Calculated properties

B2GP-PLYP-D3(BJ)//ωB97X-D3(BJ) gives gaseous Bi(OtBu) (name: (tert-butoxo)bismuth) (remark: the singlet is spin-contaminated, so the true gap is probably about twice this) a triplet-to-singlet electronic energy change of 0.29 eV.